Within HSE06, CuHg$_{2}$AlSe$_{4}$ [I$\bar{4}$] (with the lattice vectors of CuHg$_{2}$AlS$_{4}$) is found to have a theoretical E$_{gap}$ of 1.3 eV.